Simulation summary

Formula  Case  Method  Remark  ⟨ICOHP⟩ of intact Cu–Cu back bonds, before modification, surface Cu sites taking up 1 added Cl [eV]  Mean ICOHP per intact Cu–Cu back bond in the modified surface, surface Cu carrying 1 added Cl [eV]
Cl-covered Cu(110) at a coverage of 5.6 Cl atoms/nm², starting from the clean surface  cell area 0.72 nm²  r2SCAN+rVV10  from a provisional projection  -0.93  -0.84